Computed values

Task: estimate the HISS result for a •N≡Ga2Al dangling bond with an added F, near the interface of Si₃N₄ on polar-face Al₀.₂₅Ga₀.₇₅N (d = 1.1 Å into Al₀.₂₅Ga₀.₇₅N, interface 2: N-polar Al₀.₂₅Ga₀.₇₅N(0001̄)/Si₃N₄) (remark: one site in one model; a lower structure may be missing; the passivant doesn't stay bonded at the defect; the defect moves or rebonds away from this site; a nearby site is lower; a lower state of another sort isn't counted; its depth differs with its charge; the same calculation in HSE06 missed its lab check).
Answer: transition level above valence band of Al0.25Ga0.75N (0/-1) 1.56 eV

Q: What does DFT (r2SCAN) give for V_N defect in the interface region of Al₂O₃ on Al₀.₂₅Ga₀.₇₅N(0001) (d = 1.5 Å into Al₀.₂₅Ga₀.₇₅N, interface 1: Ga-polar Al₀.₂₅Ga₀.₇₅N(0001)/Al₂O₃) (remark: one site in one model; a metastable level in HSE06; the same calculation in HSE06 missed its lab check)?
A: The transition level above valence band of Al0.25Ga0.75N (0/-1) is 2.77 eV.

Task: estimate the TASK result for interstitial H near the interface of SiO2 on the polar faces of Al0.25Ga0.75N (4.8 Å into the Al0.25Ga0.75N from interface 2, the N face, (000-1), of Al0.25Ga0.75N against SiO2, bonded to 1 N at charge +1, bonded to 3 Al at charge -1) (remark: one site in one model; the same calculation in HSE06 missed its lab check).
Answer: transition level above valence band of Al0.25Ga0.75N (+1/-1) 2.27 eV